DFT results

CaCd₃Al [I4mm, No. 107] (at a pressure of 2 GPa) was studied in r2SCAN+D3(BJ)+SOC, where its computed band-gap energy equals 0.00 eV.

Within DFT-r2SCAN, B₂NP [R3m, No. 160] ((0001) biaxial strain, ε_∥ = +1.5%, ε_⊥ = 0) is found to have a computed band-gap energy of 0.75 eV.

Lu₃SnC [Pm-3m, No. 221] was studied in optB88-vdW, where its computed band-gap energy equals 0.00 eV.

Within DFT-r2SCAN, CdGa₂SnAs₄ [I-42m, No. 121] is found to have a computed band-gap energy of 0.22 eV.

AlB₃N₄ [P-43m, No. 215] (uniaxially strained by -1.5% along [110], zero transverse strain) was studied in DFT-r2SCAN, where its computed band-gap energy equals 4.04 eV.

rock-salt magnesium oxide (uniaxially strained by +2% along [001], zero transverse strain) was studied in DFT-r2SCAN, where its computed band-gap energy equals 5.50 eV. Experiment gives unstrained MgO (Fm-3m) a band gap of 7.6 eV.

W₃RuN₄ [P-3m1, No. 164] was studied in DFT-HSE06, where its computed band-gap energy equals 0.00 eV.

Within WC, ordered Sc₀.₇₅Al₀.₂₅N [Pm-3m, No. 221] is found to have a computed band-gap energy of 0.31 eV.

BeZn₃O₄ [P-4m2, No. 115] was studied in DFT-HSE06, where its computed band-gap energy equals 3.05 eV.

AuAlS2 [C2/c] (+1.5% biaxial strain in the (001) plane, other dimensions held) was studied in GW (G0W0@HSE06), where its computed band-gap energy equals 1.66 eV.

Within r2SCANh, Sr₂CuO₂Cl [R-3m, No. 166] is found to have a computed band-gap energy of 3.84 eV.

Tl₃TeBr [C2/m, No. 12] (-3% equibiaxial strain in (100)) was studied in DFT (LDA), where its computed band-gap energy equals 0.42 eV.

Within DFT-PBEsol, Sr₄Cd₃AgIn₄ [Pm, No. 6] is found to have a computed band-gap energy of 0.00 eV.

SrSn₄SeS₄ [Imm2, No. 44] was studied in DFT-HSE06, where its computed band-gap energy equals 0.51 eV.

Within WC, CsRbCaClI₃ [Imm2, No. 44] is found to have a computed band-gap energy of 3.88 eV.

Li₂Au₂TiS₄ [I-42m, No. 121] was studied in DFT-HSE06, where its computed band-gap energy equals 1.82 eV.